Within HSEsol, the (100) surface of V9Ir (space group C2/m) (18.0 Å film) (remark: doubtful: it includes the strain energy of another functional's geometry) is found to have a specific surface energy of 3.73 J m-2.
Within SevenNet-0 (machine-learned potential), the (100) surface of SnPtO4 (space group Cmmm) (6.5 Å film) is found to have a specific surface energy of 0.82 J m-2.
the (100) Nb5Sn surface (space group Cmmm, no. 65) (slab thickness = 6.9 Å) was studied in GGA-PBEsol, where its specific surface energy equals 2.21 J m-2.
the (11-20) HfWN surface (space group P3m1, no. 156) (slab thickness = 4.7 Å) was studied in r²SCAN+D3(BJ), where its specific surface energy equals 2.72 J m-2.
Within GGA-PBEsol, the (001) Ba2MgO3 surface (space group C2/c, no. 15) (slab thickness = 18.7 Å) is found to have a specific surface energy of 0.73 J m-2.
Within LDA (VWN), the (0001) Ti2TaMo2 surface (space group R-3m, no. 166) (slab thickness = 13.9 Å) (remark: doubtful: it includes the strain energy of another functional's geometry) is found to have a specific surface energy of 2.56 J m-2.
Within GGA-PBEsol, the (10-10) PdRhSe3 surface (space group R-3, no. 148) (slab thickness = 7.3 Å) is found to have a specific surface energy of 0.74 J m-2.
the (10-10) CoCuSn6 surface (space group R-3, no. 148) (slab thickness = 8.8 Å) was studied in HSE06 (remark: doubtful: it includes the strain energy of another functional's geometry), where its specific surface energy equals 0.56 J m-2.
the (001) TaW4Mo surface (space group P21/m, no. 11) (slab thickness = 15.5 Å) was studied in MS-PBEl (remark: doubtful: it includes the strain energy of another functional's geometry), where its specific surface energy equals 3.39 J m-2.
the (10-10) Sn3BiTe4 surface (space group R-3m, no. 166) (slab thickness = 5.3 Å) was studied in PET-OMAD-S (machine-learned potential), where its specific surface energy equals 0.28 J m-2.
the (100) HfPtPdCu surface (space group I-4m2, no. 119) (slab thickness = 7.9 Å) was studied in r²SCAN, where its specific surface energy equals 2.23 J m-2.
Within HSE06, the (110) Ir3Co4Pt surface (space group P4mm, no. 99) (slab thickness = 7.5 Å) (remark: doubtful: it includes the strain energy of another functional's geometry) is found to have a specific surface energy of 2.32 J m-2.
the (100) Au2SnBi surface (space group Pmmn, no. 59) (slab thickness = 4.4 Å) was studied in vdW-DF3-opt1 (remark: doubtful: it includes the strain energy of another functional's geometry), where its specific surface energy equals 0.69 J m-2.
the (100) LiBaBi surface (space group P4/nmm, no. 129) (slab thickness = 10.0 Å) was studied in PET-OMAD-S (machine-learned potential), where its specific surface energy equals 0.57 J m-2.
The (11-20) surface of HfInSe2 (space group R3m) (7.2 Å film) was studied in MS0 (remark: doubtful: it includes the strain energy of another functional's geometry), where its specific surface energy equals 0.52 J m-2.
Within BEEF-vdW, the (110) Fe8Ga surface (space group I4/mmm, no. 139) (slab thickness = 6.0 Å) (remark: doubtful: it includes the strain energy of another functional's geometry) is found to have a specific surface energy of 2.57 J m-2.
the (001) Sc2Te3 surface (space group Fddd, no. 70) (slab thickness = 12.2 Å) was studied in GGA-PBEsol, where its specific surface energy equals 0.40 J m-2.
the (110) AgZn2Ga surface (space group P4/mmm, no. 123) (slab thickness = 9.6 Å) was studied in r²SCAN+D4+SOC, where its specific surface energy equals 0.62 J m-2.
Within r²SCAN, the (11-20) SrNiSi2 surface (space group R3m, no. 160) (slab thickness = 9.7 Å) is found to have a specific surface energy of 0.91 J m-2.
Within BEEF-vdW, the (001) MgScGa surface (space group Pnma, no. 62) (slab thickness = 12.4 Å) (remark: doubtful: it includes the strain energy of another functional's geometry) is found to have a specific surface energy of 1.24 J m-2.
Within LDA, the (11-20) Pb3Sn2STe4 surface (space group R3m, no. 160) (slab thickness = 6.7 Å) (remark: doubtful: it includes the strain energy of another functional's geometry) is found to have a specific surface energy of 0.55 J m-2.
Within PET-OMat-S (machine-learned potential), the (100) Sr4Sb2N surface (space group I4/mmm, no. 139) (slab thickness = 7.5 Å) is found to have a specific surface energy of 0.57 J m-2.
The (100) surface of Pt6Ag5 (space group C2/m) (14.7 Å film) was studied in EAM (force field), where its specific surface energy equals 1.98 J m-2.
Within LDA, the (001) Ba2GeO4 surface (space group I4/mmm, no. 139) (slab thickness = 6.5 Å) (remark: doubtful: it includes the strain energy of another functional's geometry) is found to have a specific surface energy of 0.48 J m-2.
the (11-20) CaZnGe surface (space group P63/mmc, no. 194) (slab thickness = 4.2 Å) was studied in HSE06 (remark: doubtful: it includes the strain energy of another functional's geometry), where its specific surface energy equals 0.98 J m-2.
The (100) surface of Pt2PdNi6 (space group P42/mnm) (11.5 Å film) was studied in GGA-PBEsol, where its specific surface energy equals 2.58 J m-2.
Within r²SCAN, the (11-20) HfPo surface (space group P63/mmc, no. 194) (slab thickness = 3.7 Å) is found to have a specific surface energy of 0.59 J m-2.
the (010) Ti2Nb2CN3 surface (space group C2/m, no. 12) (slab thickness = 7.6 Å) was studied in HSE06 (remark: doubtful: it includes the strain energy of another functional's geometry), where its specific surface energy equals 2.91 J m-2.
Within HSE06, the (11-20) surface of RaGaAs (space group P3m1) (10.9 Å film) is found to have a specific surface energy of 0.37 J m-2.
the (11-20) Hf2TiNbN4 surface (space group R3m, no. 160) (slab thickness = 6.2 Å) was studied in HSE06 (remark: doubtful: it includes the strain energy of another functional's geometry), where its specific surface energy equals 2.60 J m-2.
Within LDA, the (101) Nb4VIr5 surface (space group P4/mmm, no. 123) (slab thickness = 11.2 Å) (remark: doubtful: it includes the strain energy of another functional's geometry) is found to have a specific surface energy of 3.41 J m-2.
The (010) surface of Sc3Mn2PdGe3 (space group Amm2) (5.6 Å film) was studied in r²SCAN (remark: not the ground state; doubtful), where its specific surface energy equals 1.76 J m-2.